YSc5Se6 in C2/m by r2SCAN => electrons per atom (filled shells, Y 4d) 2.3, electrons per atom (filled shells, Sc 3d) 2.0, band centre from the Fermi level (filled shells, Sc 3d) -3.20 eV, electrons per atom (filled shells, Se 4p) 4.7, band centre from the Fermi level (filled shells, Se 4p) -5.32 eV
Co2TaTi in Fm-3m by r2SCAN => electrons per atom (filled shells, Ti 3d) 2.9, band centre from the Fermi level (filled shells, Ti 3d) -2.19 eV, electrons per atom (filled shells, Ta 5d) 4.2, band centre from the Fermi level (filled shells, Ta 5d) -2.68 eV, electrons per atom (filled shells, Co 3d) 7.7, band centre from the Fermi level (filled shells, Co 3d) -2.69 eV
PdY2Ge3 in P6/mmm by r2SCAN => electrons per atom (filled shells, Y 4d) 2.0, band centre from the Fermi level (filled shells, Y 4d) -2.66 eV, electrons per atom (filled shells, Pd 4d) 9.3, band centre from the Fermi level (filled shells, Pd 4d) -3.93 eV, electrons per atom (filled shells, Ge 4s) 1.3, band centre from the Fermi level (filled shells, Ge 4s) -9.58 eV
Pb4Pd2YbEu in Amm2 by r2SCAN => electrons per atom (filled shells, Eu 5d) 1.6, band centre from the Fermi level (filled shells, Eu 5d) -3.15 eV, electrons per atom (filled shells, Eu 4f) 6.9, band centre from the Fermi level (filled shells, Eu 4f) -0.37 eV, electrons per atom (filled shells, Yb 5d) 1.6, band centre from the Fermi level (filled shells, Yb 5d) -3.88 eV